Computed values

HISS predicts that BaRu2AsP (space group I4mm) has a N(E) within ~0.2 eV of E_F of 0.224 states/eV per atom.